Simulation summary

crystal & system & theory & remark & result \\
\hline
O-covered Mo(110) (0.50 ML, threefold sites, 2×1) & C atom (bonded to H, O and 2 C) of intact adsorbed AlMe2(OiPr), coverage 0.89 per nm² & r2SCAN on r2SCAN+rVV10 geometries & at best metastable, as a reacted form is lower & net Bader charge of the carbon atom in the ground state 0.38 e; q$_{Bader}$(C) with the core hole (hole charge included) -0.65 e; gain in QTAIM electron population of the adsorbate due to the core hole (exaggerates the charge transfer) 0.36 \\
amorphous InGaZnO4 & O atom (neighbours Ga at 1.85 Å (which has 3 O), Zn at 2.02 Å (4 O), In at 2.20 Å (5 O), Zn at 2.29 Å (4 O); 2.61 Å from the defect) at an O vacancy (charge +1; the missing O was bonded to 1 In, 1 Ga and 1 Zn; nearest metals Ga at 1.9 Å, Zn at 2.3 Å, In at 2.5 Å, Zn at 3.2 Å and In at 3.4 Å) & LAK on r2SCAN geometries & not checked against measurements; a learned potential made the glass; it may ionize in a larger cell; this form is never the stable one in HSE06 & ¹⁷O a$_{iso}$ -77.0 MHz; smallest-magnitude principal value of the ¹⁷O hyperfine tensor -68.0 MHz; principal ¹⁷O hyperfine coupling constant of intermediate magnitude -68.0 MHz; largest-magnitude ¹⁷O A-tensor principal component -96.0 MHz \\
β-Si3N4(0001) with 6.0 NH2 and 6.0 NH per nm² & reaction N-SiH2I* + N → N-SiHI* + NH (hydrogen abstraction by a radical; following N-H* + SiH2I2 → N-SiH2I* + HI; the grafted Si is bonded to one NH of the surface), 1.50 nm² cell & HSE06-D3(BJ)//r2SCAN+rVV10 & not checked against measurements & ΔE‡ relative to the adsorbed reactants 0.43 eV; transition-state energy relative to the separated reactants 0.35 eV; reverse activation energy relative to the adsorbed products 0.37 eV; largest energy rise from any state to any later state along the reaction coordinate, including product desorption 0.43 eV \\
SiO$_2$(101) (α-cristobalite, 4.9 single silanols/nm²) & band of the symmetric Si-Cl stretch of Cl bonded to Si (mixed with the skeletal bend at Si bonded to C, two Cl and O; one mode per cell) at the reacting site after the step O-H* + Si(nPr)Cl3 → O-Si(nPr)Cl2* + HCl, 1.6 nm² cell & r2SCAN+rVV10 & the product may have lower forms & mean bond distance of the stretching bonds 2.050 Å; interatomic force constant along the bond axis, from the Cartesian Hessian 14.0 eV/Å²; share of the assigned vibration in the band 53 % \\